First-principles data

| Formula | System | Functional | Remark | Band position (harmonic approximation) [cm^-1] |
|---|---|---|---|---|
| α-cristobalite SiO2(101) surface with 4.9 single silanol groups per nm² | band of the rock of CH2 bonded to C and N (mixed with the skeletal bend at CH2 bonded to two C; the 4th highest in wavenumber of 4 such; one mode per cell) at the reacting site after the step O-H* + SiMe3(NC4H8) → O-SiMe2(NC4H8)* + CH4, 1.6 nm² cell | DFT (PBEsol) | such values missed their lab check in r2SCAN+rVV10; the product may have lower forms | 623 |